First-principles data

Within DFT (r2SCAN), orthorhombic AgSnTeS4 [No. 74] is found to have a formation enthalpy of -0.13 eV/atom.